Calculated properties

crystal  space group  functional  computed smallest direct band-gap energy Eg,dir [eV]  computed band gap in the presence of spin-orbit coupling [eV]
NaBe2InF8  C2/m  HSE06  6.91  6.89